crystal & method & remark & shortest bond from adsorbate Mo to surface N [Å] & shortest bond from adsorbate Mo to surface Mo [Å] & shortest bond from adsorbate Cl to surface Mo [Å] & shortest bond from adsorbate N to surface Mo [Å] & longest Mo-Cl bond length within the adsorbate [Å] & Cl-H bond length within the adsorbate [Å] \\
\hline
Mo/N-terminated β-Mo$_{2}$N(001) with adsorbed Mo(HCl)(NH)Cl$_{2}$ & rev-vdW-DF2 & some starts fell apart, so it may be short-lived & 2.00 & 2.62 & 2.49 & 2.13 & 2.75 & 1.30 \\